optB86b-vdW run on K2CaZrS4 [P2/m] finished: formation energy from the elements = -1.8 eV atom⁻¹
GGA-PBEsol run on HgKSbSr [F-43m, #216] (remark: without LO-TO splitting) finished: ω_max(Γ) = 139 cm⁻¹
MACE-MPA-0 (machine-learned potential) run on LaPdSiZn2 [I4mm, #107] finished: bulk modulus B_0 = 79 GPa
GGA-PBEsol run on TaNb3BiN3 [Cm] finished: electronic DOS in a window of about ±0.2 eV centered on the Fermi energy = 0.327 states/eV per atom, Voigt–Reuss–Hill shear modulus = 76.67 GPa, polycrystalline Young's modulus (Hill) = 193.9 GPa, VRH Poisson's ratio = 0.264, longitudinal acoustic velocity (polycrystalline average) = 4.884 km s⁻¹, S-wave velocity of the polycrystalline material = 2.764 km s⁻¹
MS0 run on AlCuHfZn [F-43m, #216] finished: volume per atom = 15 Å3/atom
GFN1-xTB (tight binding) run on 2H-NbS2 [P63/mmc], +2.25% shear strain between [1-100] and [0001] (remark: doubtful: it relaxed to a cell whose proportions differ from the given one's by over 8%) finished: electronic DOS in a window of about ±0.2 eV centered on the Fermi energy = 1.079 states/eV per atom, E_strained − E_unstrained = -12.50 meV atom⁻¹, shearing stress (τ) = -0.367 GPa
PET-OMat-S (machine-learned potential) run on Ga2Ru [Fddd, #70], at 1.5 GPa finished: volume per atom = 14 Å3/atom
DD-PBE0+SOC run on TlF [P4/nmm], at 1.5 GPa finished: computed bandgap = 3.7 eV
MS1 run on In2Mg6Pt [P-62m, #189] finished: formation energy from the elements = -0.4 eV atom⁻¹
HSE run on HfZr3Ga4 [Cm] finished: formation energy from the elements = -0.7 eV atom⁻¹
MACE-MPA-0 (machine-learned potential) run on ordered ZrTe0.75S0.25 [Pm, #6] finished: bulk modulus B_0 = 94 GPa
r²SCAN+D3(BJ) run on β-As2Te3 [R-3m], -3% uniaxial strain along [0001] finished: min. optical phonon freq. at Γ (imag. as negative) = -38.72 cm⁻¹